DFT results

Formula  Space group  Theory  Result
monoclinic Fr3Rb2AtO6  C2/m  HSE06  calculated least direct gap 2.38 eV; calculated band gap with spin-orbit coupling 2.40 eV; calculated least direct gap with spin-orbit coupling 2.42 eV
Y4Ti3GeO14  R-3m  HSE06  calculated least direct gap 4.70 eV; calculated band gap with spin-orbit coupling 4.49 eV
orthorhombic CmBr3  Cmcm  r²SCAN+rVV10  calculated least direct gap 2.98 eV
orthorhombic Li5FeO4  Pbca  HSE06  calculated least direct gap 4.54 eV